Calculated properties

Si (Fd-3m, no. 227), ordered alloy with As substituting for 1 of 16 Si atoms, F-43m Si15As cell, zero net charge, [111] tensile loading, transverse and shear stresses relaxed by DFT (PBEsol) => Cauchy stress at 15% tensile strain 16.9 GPa, Cauchy stress at 17.5% tensile strain 17.4 GPa, Cauchy stress at 20% tensile strain 17.3 GPa, Cauchy stress at 21.2% tensile strain 17.2 GPa, Cauchy stress at 22.5% tensile strain 16.3 GPa
Mo (Im-3m), under a constant hydrostatic pressure of 8 GPa, in tension along [111], other stresses relaxed, stress and strain counted from the hydrostatic state by r2SCAN meta-GGA => Cauchy stress at 15% tensile strain 27.7 GPa, Cauchy stress at 17.5% tensile strain 30.8 GPa, Cauchy stress at 20% tensile strain 33.4 GPa, Cauchy stress at 22.5% tensile strain 35.2 GPa, Cauchy stress at 25% tensile strain 35.5 GPa, Cauchy stress at 27.5% tensile strain 34.5 GPa
GaAs (F-43m, no. 216), uniaxial tension along [100] superimposed on a constant hydrostatic tensile stress of 2 GPa, other stress components relaxed, stress and strain relative to the hydrostatic state by RPBE => Cauchy stress at 30% tensile strain 13.6 GPa, Cauchy stress at 32.5% tensile strain 13.6 GPa, Cauchy stress at 35% tensile strain 13.4 GPa, Cauchy stress at 37.5% tensile strain 13.1 GPa
AlN (P63mc, no. 186), B4 structure, uniaxial strain εzz with z ⊥ (10-10), εxx = εyy = 0 by r2SCAN meta-GGA => Cauchy stress at 1.2% tensile strain 4.85 GPa, Cauchy stress at 3% tensile strain 11.8 GPa, Cauchy stress at 6% tensile strain 22.4 GPa, Cauchy stress at 9% tensile strain 31.6 GPa, Cauchy stress at 12% tensile strain 39.2 GPa, Cauchy stress at 15% tensile strain 44.8 GPa